Simulation summary

- activated complex through which SiH4 oxidatively adds to RhH(PF3)3 in the gas phase to yield RhH2(SiH3)(PF3)3, singlet PES, step 2/2: ωB97X-D3(BJ) magnitude of the imaginary frequency 69 cm-1, total Hirshfeld charge on the first reactant's atoms 0.01 e
- first transition state in the aqueous cleavage of the Si-O bond of Si(OH)3-OAl(OH)3⁻ (a cluster model of a silicate of Al) by H3PO4, 3 further explicit waters, etchant at 1 mol/L, associative path; at this point: Si-O forms: B3LYP-D4/C-PCM magnitude of the imaginary frequency 151 cm-1
- transition state of the gas-phase ligand metathesis of TiF4 with In(CH3)3 yielding Ti(CH3)F3 and In(CH3)2F, singlet reaction channel: ωB97X-D3(BJ) magnitude of the imaginary frequency 68 cm-1, total Hirshfeld charge on the first reactant's atoms -0.22 e
- transition state of the gas-phase oxygen transfer Ir(EtCp)(CO) + N2O → IrO(EtCp)(CO) + N2, on the triplet surface: ωB97X-D3(BJ) magnitude of the imaginary frequency 342 cm-1, Ir-N distance (additional bond between the two reactants) 2.38 Å, Ir-N Mayer bond order (additional bond between the two reactants) 0.33, total Hirshfeld charge on the first reactant's atoms 0.38 e, net spin population on the first reactant's atoms 1.06
- BBr2I + HI → BBrI2 + HBr TS (protolysis, gas phase), singlet reaction channel: ωB97X-D3(BJ) magnitude of the imaginary frequency 886 cm-1, Br-I distance (additional bond between the two reactants) 3.26 Å, Br-I Mayer bond order (additional bond between the two reactants) 0.13, total Hirshfeld charge on the first reactant's atoms -0.16 e
- the first transition state in the aqueous cleavage of the Zn-O bond of Zn(OH)(H2O)2-OZn(OH)(H2O)2 (a cluster model of an oxide of In, Ga, Zn or Sn, such as IGZO or ITO) by oxalic acid, 3 further explicit waters, etchant at 1 mol/L, a path on which the metal first binds the new group; at this point: Zn-O forms: B3LYP-D4/C-PCM magnitude of the imaginary frequency 62 cm-1
- transition state of the gas-phase protolysis TaH3Cp2 + HCl → TaH2Cp2Cl + H2, singlet reaction channel: ωB97X-D3(BJ) magnitude of the imaginary frequency 506 cm-1, Ta-H distance (additional bond between the two reactants) 2.55 Å, Ta-H Mayer bond order (additional bond between the two reactants) 0.14, total Hirshfeld charge on the first reactant's atoms 0.49 e
- first transition state in the aqueous cleavage of the Ga-O bond of Ga(OH)2(H2O)-OIn(OH)2(H2O) (a cluster model of an oxide of In, Ga, Zn or Sn, such as IGZO or ITO) by oxalic acid, 3 further explicit waters, etchant at 1 mol/L, a path on which the metal first binds the new group; at this point: Ga-O forms: B3LYP-D4/C-PCM magnitude of the imaginary frequency 63 cm-1